With r²SCAN, we obtain for Ca4N4Se [Pnma] an average Ca Bader charge of 1.43 e, an average N Bader charge of -1.05 e and an average Se Bader charge of -1.53 e.

Calculations on LaHfO2N [I212121] with r²SCAN yield an average La Bader charge of 2.05 e, an average Hf Bader charge of 2.55 e, an average O Bader charge of -1.41 e and an average N Bader charge of -1.78 e.